compound & space group & method & remark & magnetic moment [Bohr magnetons per atom] \\
\hline
HfMg₅Na₂Ru₄Ta₄ & P4mm, tetragonal & r2SCAN & - & 0.00 \\
In₂₄ORa₂₇RbSe₁₉ & Cm, monoclinic & r2SCAN+rVV10 & - & 0.00 \\
cesium scandium telluride (CsScTe₂) & P3̄m1, trigonal & r2SCAN+rVV10 & - & 0.00 \\
cesium thallium bismuth oxide (Cs₁₁TlBi₄O₁₂) & R3, rhombohedral & HSE06 & - & 0.00 \\
barium oxide (Ba₄O₃) & Cmcm, orthorhombic & r2SCAN & the magnetic order is undecided & 0.14 \\
lead mercury sulfide (PbHgS₂) & R3̄m, rhombohedral & r2SCAN+rVV10 & - & 0.00 \\
LiP₄Si₃Sn & C2/m, monoclinic & r2SCAN+rVV10 & - & 0.00 \\
Al₆P₄Se₈SiZn₃ & I4̄2m, tetragonal & r2SCAN & - & 0.00 \\
magnesium beryllium sulfide (MgBe₃S₄) & I4̄2m, tetragonal & HSE06 & - & 0.00 \\
Hg₈Mg₂S₉Se & P4̄, tetragonal & r2SCAN+rVV10 & - & 0.00 \\
Cs₂Pt₂In intermetallic & P3̄m1, trigonal & r2SCAN+rVV10 & - & 0.00 \\
hafnium tantalum lead boride (HfTa₃PbB₄) & Cmcm, orthorhombic & r2SCAN & - & 0.00 \\
MgHfN2 & R-3m & PBEsol & - & 0.00 \\
yttrium scandium aluminum oxide (Y₃ScAl₄O₁₂) & Pm, monoclinic & r2SCAN & - & 0.00 \\
scandium aluminum oxide (Sc₂Al₄O₉) & P3̄c1, trigonal & HSE06 & - & 0.00 \\
Ti₂CoAl₃ intermetallic & P4̄m2, tetragonal & r2SCAN & the magnetic order is undecided & 0.00 \\
zirconium copper germanide (ZrCuGe) & Pnma, orthorhombic & PBEsol & - & 0.00 \\
vanadium molybdenum oxide (V₂Mo₄O₁₇) & P1̄, triclinic & r2SCAN & - & 0.00 \\
scandium hafnium silicide (ScHfSi) & P4/nmm, tetragonal & r2SCAN & - & 0.00 \\
LaPt₃ intermetallic & Pm3̄m, cubic & r2SCAN & - & 0.00 \\
Bi₈Ge₆O₂₅ & P1, triclinic & HSEsol & - & 0.00 \\
BaIr₄Bi₁₂ intermetallic & Im3̄, cubic & r2SCAN & - & 0.00 \\
lutetium aluminum fluoride (LuAlF₆) & R3̄, rhombohedral & r2SCAN & - & 0.00 \\
CaCo₃MgNaSi₃Y & P4/nmm, tetragonal & r2SCAN+rVV10 & - & 0.00 \\
Ca₂GeP₄Sn₃ & C2/m, monoclinic & r2SCAN & - & 0.00 \\
AsTe₄Ti & Cm, monoclinic & r2SCAN+D4 & - & 0.00 \\
scandium hafnium silicide (Sc₃Hf₂Si₃) & P6₃/mcm, hexagonal & r2SCAN & - & 0.00 \\
calcium manganese nitride (Ca₃MnN₃) & Cmcm, orthorhombic & r2SCAN & - & 0.00 \\
nickel aluminum germanide (Ni₃Al₂Ge) & P4/mmm, tetragonal & r2SCAN & - & 0.00 \\
molybdenum mercury phosphide (MoHg₇P₁₃) & P3̄, trigonal & r2SCAN+rVV10 & the magnetic order is undecided & 0.14 \\
Ba₃Hf₂NbO₁₂Ta & Cmme, orthorhombic & HSE06 & - & 0.00 \\
GeSe & Pnma, orthorhombic & LDA & - & 0.00 \\